Simulation summary

a-Ga-Zn-O (cation ratio Ga:Zn = 1:5), O atom (bonded to 4 Zn; 3.82 Å from the defect) at interstitial H (charge -1; as a hydroxyl; nearest metals Zn at 2.3 Å, Zn at 2.3 Å, Zn at 2.4 Å, Zn at 2.6 Å and Zn at 2.9 Å) | r²SCAN (remark: not checked against measurements; a learned potential made the glass; it may ionize in a larger cell; metals trap two of the electrons, and in HSE06 such forms are almost never as stable as charge +1; includes a lasting rearrangement of the glass; without the cell's charged background, about 0.2 eV higher per unit of positive charge; with the core hole its sign may differ) | initial-state O 1s binding-energy shift (relative to its element's mean in the defect-free film): -0.21 eV | initial-state O 1s binding-energy shift (relative to the same atom without the defect): -0.11 eV
interstitial Cl in amorphous In-Ga oxide (In:Ga = 1:1), at a site where it rests at charge -1 as a chloride ion, with Cl bonded to In at 2.43 Å, In at 2.95 Å, Fermi level at the conduction band minimum, against ½Cl2 | DD-PBE0 (remark: a learned potential made the glass; not checked against measurements; one site in one model) | formation energy (charge -1): -1.13 eV
Ge(100)-p(2×2) + 1.6 S/nm², adsorbed on the bare buckled-dimer surface, reaction H2S(g) → S(surface) + H2(g), cell area 1.28 nm² | (RPA+rSE)@PBEsol//r2SCAN+rVV10 (remark: r2SCAN+rVV10 missed its lab check on metals; a rebuilt layer, which a real surface needn't reach) | mean reaction energy (from zero up to this coverage): -0.96 eV
polar Pca2₁ phase of Hf$_{0.5}$Zr$_{0.5}$O$_{2}$ with 12.5 cat.% Ho and compensating vacancies on 3.12% of O sites, at zero stress, single quasirandom Hf$_{14}$Zr$_{14}$Ho$_{4}$O$_{62}$ supercell without domain walls, tensor axes: 1 long axis, 3 along P (P = 0 in fluorite) | r2SCAN+rVV10 | clamped-ion elastic constant C33: 424 GPa
monoclinic zirconium dioxide (P2$_{1}$/c), complex formed by gallium incorporated on the zirconium sublattice and nitrogen incorporated on the oxygen sublattice (Ga$_\text{Zr}$–N$_\text{O}$), charge +1, spin 1/2, on the O site with 3 Zr at a mean 2.09 Å, about C1 symmetry, nucleus: O with 1 N at 1.38 Å and 3 Zr at 2.18 to 2.38 Å, 1.38 Å from the atom with the most spin | HSE (remark: this charge is never the stable one) | principal ¹⁷O hyperfine value (smallest in size): 10.4 MHz | principal ¹⁷O hyperfine value (middle in size): 14.6 MHz | principal ¹⁷O hyperfine value (largest in size): -69.1 MHz | core-polarization part of the isotropic ¹⁷O hyperfine coupling: 20.6 MHz
non-crystalline In–Ga–Zn oxide with [In]:[Ga]:[Zn] = 5:1:6, O atom (bonded to 1 In and 3 Zn; 3.76 Å from the defect) at an O vacancy (charge 0; the missing O was bonded to 2 In and 2 Zn; nearest metals In at 1.7 Å, Zn at 1.7 Å, In at 2.4 Å, Zn at 2.7 Å and Zn at 3.1 Å) | r²SCAN (remark: not checked against measurements; a learned potential made the glass; with the core hole its sign may differ) | initial-state O 1s binding-energy shift (relative to its element's mean in the defect-free film): 0.31 eV | initial-state O 1s binding-energy shift (relative to the same atom without the defect): 0.13 eV
Y on Mo's site beside a vacancy of Te in free-standing monolayer 2H-MoTe2 | r2SCAN+rVV10+SOC (remark: such values missed their lab check) | transition level above valence band (-1/-2): 1.18 eV | transition level below conduction band (-1/-2): -0.14 eV | transition level relative to the vacuum level (-1/-2): -3.76 eV
Al(CH$_{3}$)$_{3}$ on Al-terminated Al$_{3}$Ta(110) with 17.2 preadsorbed Al atoms per nm², A = 1.4 nm² | r2SCAN+rVV10//rev-vdW-DF2 (remark: the same calculation in rev-vdW-DF2 missed its lab check on clean surfaces; an adsorbed state may be short-lived; it binds differently on the clean surface) | change in adsorption energy from the clean surface (positive if weaker): 0.67 eV
third intermediate in the aqueous cleavage of the Si-As bond of SiF3-AsH2 (a cluster model of arsenic-doped silicon) by OH⁻, 3 further explicit waters, etchant at 1 mol/L, associative path; at this point: with the bond broken and a new group on the center | B3LYP-D4/C-PCM | Si-As distance (bond to the leaving group): 4.493 Å | Si-O distance (new bond): 1.556 Å | angle between the new bond and the bond to the leaving group: 77 degrees
atomic Cl adsorbed on Si-terminated tetragonal MoSi2(112) precovered with 14.5 F per nm², 1.24 nm² cell | rev-vdW-DF2 (remark: the surface itself rearranges; the layer rearranges into a higher form than its reference, and a lower one may exist; the layer has a lower arrangement that the search missed; may include a further rebuilding of the surface) | shortest bond from adsorbate Cl to surface Si: 2.05 Å
a-Ga-Zn-O (cation ratio Ga:Zn = 5:1), Ga atom (bonded to 6 O at 1.88 to 2.29 Å), quenched structure 7, no defects | HSE06 on r2SCAN geometries (remark: such values missed their lab check; a learned potential made the glass) | quadrupole coupling C_Q of ⁷¹Ga: 28.7 MHz
a-In-Ga-O (cation ratio In:Ga = 1:2), O atom (bonded to 3 Ga; 3.88 Å from the defect) at an O vacancy holding one H (charge -1; as H on metal; the missing O was bonded to 1 In and 3 Ga; nearest metals Ga at 1.4 Å, Ga at 2.0 Å, Ga at 2.3 Å, In at 3.1 Å and Ga at 3.3 Å) | HSE06 on r2SCAN geometries (remark: such values missed their lab check; a learned potential made the glass; metals trap two of the electrons, and in HSE06 such forms are almost never as stable as charge +1) | quadrupole coupling C_Q of ¹⁷O: -3.45 MHz
gallium phosphide, complex formed by magnesium incorporated on the gallium sublattice and interstitial hydrogen (Mg$_\text{Ga}$–H$_\text{i}$), in the q = 0 charge state | r²SCAN (remark: such values missed their lab check, which had only other elements; one k-point can split like atoms by about 0.3 eV) | initial-state P 2p binding-energy shift from the perfect crystal (one atom 2.3 Å from the defect's centre): 0.59 eV | initial-state P 2p binding-energy shift from the perfect crystal (one atom 2.5 Å from the defect's centre): -0.54 eV | initial-state P 2p binding-energy shift from the perfect crystal (mean over 2 atoms 2.8 Å from the defect's centre): -0.59 eV | initial-state Ga 2p binding-energy shift from the perfect crystal (mean over 2 atoms 3.6 Å from the defect's centre): 0.07 eV | initial-state Ga 2p binding-energy shift from the perfect crystal (one atom 3.7 Å from the defect's centre): 0.20 eV | initial-state Ga 2p binding-energy shift from the perfect crystal (mean over 2 atoms 3.8 Å from the defect's centre): -0.06 eV
the reaction CH3N* → CH2N* + H* on Al/Cu-terminated θ-CuAl2(101) | harmonic transition-state theory on r2SCAN+rVV10//rev-vdW-DF2 (remark: the same calculation in rev-vdW-DF2 missed its lab check on barriers) | log10 of the forward rate constant in s⁻¹ (200 °C): -0.7 | log10 of the forward rate constant in s⁻¹ (300 °C): 1.7 | log10 of the forward rate constant in s⁻¹ (400 °C): 3.3 | log10 of the backward rate constant in s⁻¹ (300 °C, per site at unit coverages): 4.6
gas-phase dissociation CrO2(OH)(OtBu) → CrO2(OtBu) + OH | r2SCAN-D4//ωB97X-D3(BJ) (remark: not checked against measurements; the double hybrid and the other functionals disagree) | bond dissociation energy at 0 K: 3.79 eV
bare Ir(111) following oxygen adsorption, 11.8 × 10¹⁴ cm⁻² O added, removal of one surface atom as IrO2(g), cell area 0.76 nm² | rev-vdW-DF2//r2SCAN+rVV10 (remark: not checked against measurements; a rebuilt layer, which a real surface needn't reach; an upper bound) | removal energy (at the easiest site found, with any ligands taken from the surface): 4.36 eV
4H-silicon carbide, complex formed by phosphorus incorporated on the carbon sublattice and phosphorus incorporated on the silicon sublattice (P$_\text{C}$–P$_\text{Si}$), 4H polytype, charge +1, spin 1/2, on the hexagonal site of C and the quasi-cubic site of Si, about Cs symmetry, nucleus: Si with 4 C at 1.88 to 1.89 Å, 2.77 Å from the atom with the most spin, mean of 2 alike | DD-PBE0 on HSE06 geometries (remark: this charge is never the stable one; the isotropic part lacks core polarization) | isotropic ²⁹Si hyperfine coupling a: -15.3 MHz | axial ²⁹Si hyperfine coupling b (A∥ = a + 2b): -1.17 MHz
CH3CH(CH3)NCHCH3 adsorbed on Ni/Si-terminated NiSi(010) (axes b < a < c) | rev-vdW-DF2 (remark: this method missed its lab check on binding energies) | harmonic free energy of adsorption at 10 Pa (200 °C): -0.71 eV | harmonic free energy of adsorption at 10 Pa (300 °C): -0.41 eV | harmonic free energy of adsorption at 10 Pa (400 °C): -0.11 eV
reaction MoH2Cp2* → MoH2(cyclo[CCHCHCHCH])(Cp)* + H* on Mo(321) precovered with 10.8 O per nm², A = 1.67 nm² | optB88-vdW//rev-vdW-DF2 (remark: the same calculation in rev-vdW-DF2 missed its lab check on clean surfaces' barriers; the barrier may be too low, as DFT didn't follow the whole path; the path may rise further; only an estimate, as no saddle converged) | energy of the transition state relative to the gas-phase reactant: -1.07 eV
Ge(001)-(2×1) with all other surface sites capped by H, reaction H2O(g) → OH* + H* (dissociative adsorption; OH goes to the Sn atom and H to the Ge atom) at the two atoms of one dimer (bare Ge and bare Sn), surface supercell of 2.56 nm² | HSE06-D3(BJ)//r2SCAN+rVV10 (remark: not checked against measurements) | adsorption energy before reaction (negative if bound): -0.54 eV | reaction energy (from the separated reactants to the product): -0.89 eV
SiBr$_{2}$ adsorbate on the Si termination of HfSi(210) (axis convention b < c < a) | optB88-vdW//rev-vdW-DF2 (remark: the same calculation in rev-vdW-DF2 missed its lab check; some starts fell apart, so it may be short-lived) | adsorption energy (negative if bound): -2.86 eV | formation energy (against HBr(g), SiH4(g) and H2(g)): -3.13 eV
tetragonal hafnium silicate (I4$_{1}$/amd), complex formed by boron incorporated on the silicon sublattice and fluorine incorporated on the oxygen sublattice (B$_\text{Si}$–F$_\text{O}$), lowest-energy structure taken separately for each charge | HSE (remark: the supercell may bias an open shell's anisotropy; not checked against measurements) | slope of the formation energy with tensile biaxial strain in the (001) plane (charge +1, Fermi level at the valence band top): 20 meV/% | slope of the formation energy with tensile strain under uniaxial stress along [100] (charge +1, Fermi level at the valence band top, minimum over orientations): -37 meV/% | slope of the formation energy with tensile strain under uniaxial stress along [100] (charge +1, Fermi level at the valence band top, maximum over orientations): 56 meV/%
antipolar Pbca phase of ZrO$_{2}$ with 3.12% cation-site Sc and 1.56% anion-site Cl substitution, zero stress, one Zr$_{31}$ScO$_{63}$Cl special quasirandom structure (SQS) | r2SCAN+rVV10 (remark: not checked against measurements) | shortest edge of the pseudocubic cell: 5.045 Å | middle edge of the pseudocubic cell: 5.094 Å | longest edge of the pseudocubic cell: 5.273 Å
amorphous In-Ga-Zn oxide (In:Ga:Zn = 3:1:1), In atom (bonded to 6 O at 2.03 to 2.33 Å), defect-free, quenched sample 8 | r²SCAN (remark: such values missed their lab check, which had only other elements; a learned potential made the glass) | quadrupole coupling C_Q of ¹¹⁵In: 156 MHz | field-gradient asymmetry η: 0.76
non-crystalline In–Ga–Zn oxide with [In]:[Ga]:[Zn] = 1:4:1, Zn atom (bonded to 5 O; 3.81 Å from the defect) at an O vacancy holding two H (charge +2; as one H on metal and a hydroxyl; the missing O was bonded to 3 Ga and 1 Zn; nearest metals Ga at 1.8 Å, Ga at 2.0 Å, Ga at 2.4 Å, Zn at 2.7 Å and Ga at 3.5 Å) | r²SCAN (remark: not checked against measurements; a learned potential made the glass; without the cell's charged background, about 0.2 eV higher per unit of positive charge; with the core hole its sign may differ) | initial-state Zn 1s binding-energy shift (relative to its element's mean in the defect-free film): -0.15 eV | initial-state Zn 1s binding-energy shift (relative to the same atom without the defect): -0.14 eV
amorphous SiCN:H dielectric whose H atomic fraction is 21% (represented by Si$_{46}$N$_{32}$C$_{26}$H$_{28}$), reaction Si-C + H2 → Si-H + H-C of one molecule with one Si-C bond, single site chosen for a low-energy transition state: bond length 2.09 Å, Si under attack with 2 N and 2 C neighbors, departing C with 1 H and 3 Si neighbors and angles to the bond of 101°, 111° and 129° | rev-vdW-DF2 on r2SCAN+rVV10 geometries (remark: the same calculation in r2SCAN+rVV10 missed its lab check on reaction energies; the glass is a bond-switching model; this glass's gap and easiest reactions may be those of defects) | reaction energy (from the free gas and the empty glass, negative if favourable): -0.20 eV
B-tantala, palladium incorporated on the tantalum sublattice (Pd$_\text{Ta}$) | G0W0@r2SCAN + r2SCAN relaxation energies (remark: less sure for a partly filled d or f shell; the host's gap is unsure; not converged with the cell's size; not checked against measurements) | transition level above valence band (0/-1): 1.02 eV | transition level above valence band (-1/-2): 2.68 eV
α-calcium fluoride, strontium incorporated on the calcium sublattice (Sr$_\text{Ca}$) | HSE (remark: this charge state isn't settled) | distance from the Sr atom to its nearest neighbour, F (charge +1): 2.39 Å | displacement of the Sr atom from the lattice site (charge +1): 0.06 Å
adsorbed (CH3)2NNH2 → adsorbed CH3N(CH2)NH2 + adsorbed H on Rh(111) bearing 2.5 Me-amd ligands per nm², 1.57 nm² cell, Me-amd: N,N'-dimethylacetamidinate | RPBE//rev-vdW-DF2 (remark: the clean surface's cell may differ in width) | energy of the transition state less that on the clean surface, both relative to the gas: 1.30 eV
oxidative attack of H$_{2}$O$_{2}$ on the Al–As bond of the Al(OH)$_{2}$(H$_{2}$O)–AsH$_{2}$ cluster model of AlAs in water, stepwise oxidative pathway, 1 M etchant, 3 added explicit waters | ωB97M-V/SMD//B3LYP-D4 (remark: this method missed its lab check; includes the metal's uptake of water; the metal may hold too few waters) | electronic energy of the product complex relative to the separated reactants: -458.3 kJ/mol
B solute at the Σ13(320)[001] symmetric tilt grain boundary of fcc Cu, GB solute coverage = 1.45 atoms nm⁻² | r²SCAN (remark: this method missed its lab check) | segregation energy from its most stable site in bulk Cu (negative if bound) (most stable site): -1.58 eV
hexagonal vanadium nitride (P$\bar{6}$m2), vacancy-assisted platinum migration, V-site substitutional–vacancy pair, vacancy also on the V site | r²SCAN (remark: not checked against measurements; a structure wasn't relaxed in its final electronic state; activation energies built on it missed their lab check) | migration barrier (within the (001) plane): 3.01 eV | upper bound on the migration barrier (in all three dimensions): 3.16 eV | top of the highest hop in which the guest moves (above the lowest guest-vacancy pair): 2.89 eV